First-principles data

the gas-phase dissociative electron attachment e⁻ + SnMeEt → SnMe + C2H5⁻ was studied in PBE0-D3(BJ)//ωB97X-D3(BJ) (remark: not checked against measurements), where its thermodynamic threshold (T = 0 K) equals 2.47 eV.
the gas-phase dissociative electron attachment e⁻ + C2HF3 → CF2=CH + F⁻ (parent molecule: trifluoroethylene) was studied in PBE0-D3(BJ)//ωB97X-D3(BJ) (remark: not checked against measurements), where its thermodynamic threshold (T = 0 K) equals 1.85 eV.
the reaction NbCl5(PH3)(g) + e⁻ → NbCl4(PH3)⁺(g) + Cl⁻(g) + e⁻ was studied in PBE0-D3(BJ)//ωB97X-D3(BJ) (remark: not checked against measurements), where its thermodynamic threshold (T = 0 K) equals 6.79 eV.
Within B2GP-PLYP-D3(BJ)//ωB97X-D3(BJ), the gas-phase dissociative electron attachment e⁻ + guan → (CH3)2NCNCH(CH3)2 + NiPr⁻ (parent molecule: the neutral radical of the N,N'-diisopropyl-2-dimethylamidoguanidinato ligand) (remark: not checked against measurements) is found to have a thermodynamic threshold (T = 0 K) of 2.88 eV.
Within r²SCAN-D4//ωB97X-D3(BJ), the reaction TiCl2(NH3)(g) + e⁻ → TiCl(NH3)⁺(g) + Cl⁻(g) + e⁻ (remark: not checked against measurements) is found to have a thermodynamic threshold (T = 0 K) of 7.49 eV.
Within ωB97M-V//ωB97X-D3(BJ), the gas-phase dissociative ionization e⁻ + GeH2(vinyl) → GeH(vinyl)⁺ (rearranged) + H + 2 e⁻ (remark: not checked against measurements) is found to have a thermodynamic threshold (T = 0 K) of 9.51 eV.
the gas-phase dissociative ionization e⁻ + GeCl2(NMe2)2 → GeCl(NMe2)2 + Cl⁺ + 2 e⁻ was studied in B2GP-PLYP-D3(BJ)//ωB97X-D3(BJ) (remark: not checked against measurements), where its thermodynamic threshold (T = 0 K) equals 16.94 eV.
Within CCSD(T)//ωB97X-D3(BJ), the reaction TiOF(g) + e⁻ → TiO⁺(g) + F⁻(g) + e⁻ (remark: not checked against measurements; some of this molecule's thresholds have a large triples correction) is found to have a thermodynamic threshold (T = 0 K) of 9.42 eV.
Within CCSD(T)//ωB97X-D3(BJ), the gas-phase DI channel e⁻ + BCl2I → 2e⁻ + BCl2⁺ + I (remark: not checked against measurements) is found to have a thermodynamic threshold (T = 0 K) of 10.70 eV.
the reaction PFBr(g) + e⁻ → PBr⁺(g) + F⁻(g) + e⁻ was studied in ωB97M-V//ωB97X-D3(BJ) (remark: not checked against measurements), where its thermodynamic threshold (T = 0 K) equals 10.40 eV.
Within CCSD(T)//ωB97X-D3(BJ), dissociative electron attachment to gas-phase SF4Cl yielding Cl⁻ and SF4 (remark: not checked against measurements) is found to have a thermodynamic threshold (T = 0 K) of -3.41 eV.
the gas-phase dissociative electron attachment e⁻ + HfCl3(acac) → HfCl2(acac)⁻ + Cl (acac: acetylacetonato) was studied in ωB97M-V//ωB97X-D3(BJ) (remark: not checked against measurements; a ground state's spin is unsure), where its thermodynamic threshold (T = 0 K) equals 3.64 eV.
the gas-phase dissociative ionization e⁻ + AuMe(PH3) → AuMe⁺ + PH3 + 2 e⁻ was studied in B2GP-PLYP-D3(BJ)//ωB97X-D3(BJ) (remark: not checked against measurements), where its thermodynamic threshold (T = 0 K) equals 10.98 eV.
the gas-phase dissociative ionization e⁻ + Mo(C4H6)(CO)3 → Mo(CO)3⁺ + 1,3-C4H6 + 2 e⁻ (ligand: butadiene) was studied in r²SCAN-D4//ωB97X-D3(BJ) (remark: not checked against measurements), where its thermodynamic threshold (T = 0 K) equals 10.54 eV.
Within PBE0-D3(BJ)//ωB97X-D3(BJ), the gas-phase dissociative ionization e⁻ + THF → C4H7O (SMILES [CH]1CCCO1) + H⁺ + 2 e⁻ (parent molecule: tetrahydrofuran) is found to have a thermodynamic threshold (T = 0 K) of 17.40 eV.
the gas-phase DI channel e⁻ + SnCl2Br2 → 2e⁻ + SnClBr2⁺ + Cl was studied in r²SCAN-D4//ωB97X-D3(BJ) (remark: not checked against measurements), where its thermodynamic threshold (T = 0 K) equals 11.88 eV.
dissociative electron capture by gaseous BrF2 to give BrF⁻ and atomic fluorine was studied in ωB97M-V//ωB97X-D3(BJ) (remark: not checked against measurements), where its thermodynamic threshold (T = 0 K) equals -1.08 eV.
Within CCSD(T)//ωB97X-D3(BJ), the gas-phase dissociative electron attachment e⁻ + AlH(iBu) → Al(iBu) + H⁻ (remark: not checked against measurements) is found to have a thermodynamic threshold (T = 0 K) of 1.28 eV.
the gas-phase dissociative electron attachment e⁻ + SiH2(OiPr) → SiH(OiPr) + H⁻ was studied in CCSD(T)//ωB97X-D3(BJ) (remark: not checked against measurements), where its thermodynamic threshold (T = 0 K) equals 1.55 eV.
Within r²SCAN-D4//ωB97X-D3(BJ), the gas-phase dissociative ionization e⁻ + MoCl3(PMe3)2 → MoCl2(PMe3)2 + Cl⁺ + 2 e⁻ (remark: not checked against measurements; a ground state's spin is unsure) is found to have a thermodynamic threshold (T = 0 K) of 16.80 eV.
the gas-phase dissociative ionization e⁻ + WOCl4(SMe2) → WOCl4⁺ + Me2S + 2 e⁻ was studied in ωB97M-V//ωB97X-D3(BJ) (remark: not checked against measurements), where its thermodynamic threshold (T = 0 K) equals 11.12 eV.
the gas-phase ion-pair formation e⁻ + TaMeCl3 → TaMeCl2⁺ + Cl⁻ + e⁻ was studied in r²SCAN-D4//ωB97X-D3(BJ) (remark: not checked against measurements), where its thermodynamic threshold (T = 0 K) equals 8.16 eV.
the reaction RuF(CO)(g) + e⁻ → Ru(CO)⁺(g) + F⁻(g) + e⁻ was studied in PBE0-D3(BJ)//ωB97X-D3(BJ) (remark: not checked against measurements), where its thermodynamic threshold (T = 0 K) equals 8.63 eV.
Within PBE0-D3(BJ)//ωB97X-D3(BJ), the gas-phase dissociative electron attachment e⁻ + TiCp2Cl2 → TiCp2Cl⁻ + Cl (remark: not checked against measurements) is found to have a thermodynamic threshold (T = 0 K) of 2.30 eV.